{"compound": "CsKCd₂Sb₂", "space_group": "No. 164", "method": "r2SCAN+rVV10 shifted to the HSE06 gap", "long-wavelength refractive index": 3.22, "optical permittivity ε_opt": 10.4, "index of refraction at 589 nm": 3.51, "static electronic birefringence": 1.218, "589 nm birefringence": 0.954, "absorption threshold for vertical transitions at α = 1 μm⁻¹ [eV]": 0.81}
{"compound": "Sc₂NbGe₂", "space_group": "No. 127", "method": "r2SCAN", "magnetic moment [μB per atom]": 0.00}
{"compound": "FeIr₃Al₄", "space_group": "No. 123", "method": "r2SCAN", "absorption cross section per unit volume of a small sphere in water from 400 to 700 nm [μm²/μm³]": 16, "absorption cross section per unit volume of a small sphere in water from 700 to 1350 nm [μm²/μm³]": 7.8}
{"compound": "Ta₃W", "space_group": "No. 123", "method": "r2SCAN", "closest Ta–Ta contact distance [Å]": 2.83, "Ta–W nearest-neighbor distance [Å]": 2.83}
{"compound": "Fr₂YbCl₄", "space_group": "No. 139", "method": "r2SCAN+rVV10", "electron effective mass [m0]": 0.38}
{"compound": "CaLa₃Ti₄O₁₂", "space_group": "No. 6", "method": "r2SCAN+U", "Ti–O nearest-neighbor distance [Å]": 1.96, "Ca–O nearest-neighbor distance [Å]": 2.39, "La–O nearest-neighbor distance [Å]": 2.42}
{"compound": "CaNi₂P₂", "space_group": "No. 129", "method": "r2SCAN", "number of 3d electrons per nickel atom in filled states": 8.9, "DOS-weighted average of E − EF over occupied Ni 3d states [eV]": -2.42, "number of 3p electrons per phosphorus atom in filled states": 4.0, "DOS-weighted average of E − EF over occupied P 3p states [eV]": -4.37}
{"compound": "Pd3TlH", "space_group": "Pm-3m", "method": "r2SCAN", "shear modulus G [GPa]": 50.6, "tensile modulus [GPa]": 137, "Poisson ratio (ν)": 0.35, "density ρ [g/cm^3]": 12.7, "bulk modulus B [GPa]": 151, "elastic anisotropy (universal index)": 0.67}
{"compound": "Y₂MnTe₄", "space_group": "No. 227", "method": "r2SCAN+rVV10", "bulk/shear modulus ratio": 3.10, "longitudinal speed of sound [km s⁻¹]": 3.58, "vt [km s⁻¹]": 1.70, "average sound velocity [km s⁻¹]": 1.91, "Debye temperature [K]": 176, "lower limit of lattice thermal conductivity [W/m-K]": 0.37}
{"compound": "C₁₈H₁₂Br₂F₄N₂", "space_group": "No. 2", "method": "r2SCAN+rVV10", "Br quadrupolar coupling constant CQ (absolute value) [MHz]": 638, "highest Br NQR frequency [MHz]": 319}
{"compound": "KAuPuSe3", "space_group": "Cmcm", "method": "r2SCAN+rVV10", "electron effective mass [m0]": 8.80}
{"compound": "CeRh₂P₂", "space_group": "No. 129", "method": "r2SCAN", "Ce-5d N(EF) per eV per Ce atom": 0.22, "Ce-4f N(EF) per eV per Ce atom": 1.52, "Rh-4d N(EF) per eV per Rh atom": 0.36, "P-3p N(EF) per eV per P atom": 0.18}
{"compound": "Rb₅Hg₃F₁₂", "space_group": "No. 189", "method": "r2SCAN", "B0 [GPa]": 33}
{"compound": "Y5Bi4As", "space_group": "I4/mmm", "method": "r2SCAN+rVV10", "Y–As nearest-neighbor distance [Å]": 2.89, "Y–Bi nearest-neighbor distance [Å]": 3.08}
{"compound": "LaPd₂SnBi", "space_group": "No. 129", "method": "r2SCAN", "number of 6p electrons per bismuth atom in filled states": 3.4, "DOS-weighted average of E − EF over occupied Bi 6p states [eV]": -3.22}
{"compound": "KH₂SCl", "space_group": "No. 51", "method": "r2SCAN+rVV10", "H quadrupolar coupling constant CQ (absolute value) [MHz]": 0.132, "highest H NQR frequency [MHz]": 0.104, "main component Vzz of the EFG tensor at S [×10²¹ V/m²]": -20.1, "EFG asymmetry parameter η at the S site": 0.67, "S quadrupolar coupling constant CQ (absolute value) [MHz]": 33.8, "highest S NQR frequency [MHz]": 18.1}